DFT results

YScPt₂Ga₄ [Amm2] | DFT (r2SCAN) | reflectivity (450 nm) 51 % | reflectivity (550 nm) 53 % | reflectivity (633 nm) 55 % | reflectivity (650 nm) 54 %
La₆PdAu₂C [P2₁/c] | DFT (r2SCAN) | La 5d orbital occupancy per atom 2.1 | centroid of the occupied La 5d PDOS (E_F = 0) -1.76 eV | La 4f orbital occupancy per atom 0.2 | centroid of the occupied La 4f PDOS (E_F = 0) -1.80 eV | Pd 4d orbital occupancy per atom 9.2 | centroid of the occupied Pd 4d PDOS (E_F = 0) -3.73 eV
NASICON-type KHf₂(PO₄)₃ | hybrid DFT (HSE06) | calculated band gap E_g 7.03 eV
Pb2Cu7(AsO4)6 [P-1] | r²SCAN shifted to the HSE06 gap | direct absorption onset at α = 1 μm⁻¹ 3.44 eV | calculated energy difference ΔE (absorption onset minus band gap) 0.09 eV | direct absorption onset at α = 10 μm⁻¹ 3.69 eV | optical absorption coefficient for vertical transitions at a wavelength of 589 nm 0.00 per μm | limiting efficiency of a 0.5-micrometre-thick solar cell based on the direct absorption spectrum 1.4 %
Na₂In₂(HPO₄)₄·H₂O [P1̄] | r²SCAN shifted to the HSE06 gap | static index of refraction (electronic only) 1.56 | optical dielectric constant 2.45 | refractive index at 589 nm 1.58 | double refraction at long wavelengths 0.015 | refractive-index anisotropy at 589 nm 0.015 | Abbe value 74
Na3Tl3SnO8 [R-3m] | DFT (r2SCAN) | Sn 5p orbital occupancy per atom 0.9 | normalized first moment of the occupied Sn 5p projected density of states about the VBM -2.99 eV | O 2p orbital occupancy per atom 5.0 | normalized first moment of the occupied O 2p projected density of states about the VBM -1.69 eV
Mg₁₃Ir [C2/m] | DFT (r2SCAN) | ħω_p 4.34 eV | root-mean-square Fermi velocity 6.94 ×10⁵ m/s | ρ_0λ product 20.0 ×10⁻¹⁶ Ω m² | ħω_p,min 4.20 eV | ω_p,max 4.55 eV | resistivity–mean free path product along the best axis 18.7 ×10⁻¹⁶ Ω m²
TiS3 [Cmcm] | r²SCAN+rVV10 (remark: elastically unstable) | crystallographic density D_x 3.17 g cm⁻³; vs observed: TiS3 (P21/m): density = 3.25 g/cm³ (x-ray)
CaGaAs [Cmcm] | DFT (r2SCAN) | calculated band gap E_g 0.00 eV
BaCaCdSb₂ [Cmc2₁] | r²SCAN+rVV10 | avg. Bader charge (Ba) 1.32 e | avg. Bader charge (Ca) 1.40 e | avg. Bader charge (Cd) 0.11 e | avg. Bader charge (Sb) -1.42 e
Cu₆MgOF₁₁ [P1] | r²SCAN+U | minimum copper–fluorine bond distance d_min 1.87 Å | minimum magnesium–fluorine bond distance d_min 1.89 Å | minimum copper–oxygen bond distance d_min 1.91 Å
Sc₃Ir₂Cu [P4/mmm] | DFT (r2SCAN) | ΔH_f -0.85 eV per atom
Y₂ZnSi₂ [C2/m] | DFT (r2SCAN) | partial DOS of Y 4d states at E_F per eV and Y atom 0.91 | partial DOS of Zn 3d states at E_F per eV and Zn atom 0.018 | partial DOS of Si 3p states at E_F per eV and Si atom 0.25
orthorhombic PrMnO₃ | r²SCAN+U (remark: 4f levels left out) | total magnetic moment μ_tot excluding 4f electrons 4 μB per formula unit | magnetic polarization J with 4f moments omitted 0.76 T | P(E_F) in % without 4f magnetic moments 100
Fr₂TlAs [Amm2] | r²SCAN+rVV10 | E(VB) − E(VB−1) 0.46 eV
LaCuGe [I41md] | DFT (r2SCAN) | average Bader volume of La 22.9 Å³ | average Bader volume of Cu 18.3 Å³ | average Bader volume of Ge 24.9 Å³